With DFT-LDA, we obtain for rhombohedral VHf2S6 (R-3) (at 3 GPa) (remark: doubtful) a density of states within about 0.2 eV of the Fermi energy of 0.501 states/eV per atom. Calculations on HfTa3 (Fm-3m) with SevenNet-l3i5 (machine-learned potential) yield an E_form of 0.09 eV per atom. Calculations on rhombohedral GdKTe2 (R-3m) (ε = +1.5% along [1-100], all other strain components zero) with r2SCAN meta-GGA yield a maximum local spin moment of 6.783 Bohr magnetons. With GGA-PBEsol, we obtain for rhombohedral CoLiC2O6 (R-3) a volume per atom of 8.5 Å³/atom. Calculations on V2MnIr9 (P4/mmm) with GGA-PBEsol (remark: not the ground state) yield a calculated band-gap energy of 0.00 eV. With GGA-PBEsol, we obtain for triclinic RhIr2Te8 (P-1) an E_form of -0.31 eV per atom. With SevenNet-0 (machine-learned potential), we obtain for hexagonal AlNi3U2 (P6_3/mmc) (ε = +2.4% along [11-20], all other strain components zero) a strain energy per atom of -6.396 meV/atom and a uniaxial stress (+ tensile, − compressive) of -0.340 GPa. Calculations on tetragonal CoRb2F4 (I4/mmm) (-2% uniaxial deformation along [110]) with GGA-PBEsol yield a volume per atom of 16.2 Å³/atom. Calculations on rhombohedral TiMn2NiO6 (R3) with PET-OMat-S (machine-learned potential) yield a lowest zone-center optical phonon frequency (negative if imaginary) of 158.3 cm-1. With HISS, we obtain for cubic Fe2NbMg (Fm-3m) a magnetization M of 1.25 μB per atom. With LC-ωPBE, we obtain for monoclinic MgCu2SiSSe3 (Cm) a calculated lowest direct band-gap energy E_dir of 6.972 eV and a median of the energy distribution of optical transitions of 11.77 eV. With PET-OMat-S (machine-learned potential), we obtain for trigonal Al3Cu2 (P-3m1) (+0.8% isotropic strain within the (10-10) plane) a volume per atom of 15.0 Å³/atom.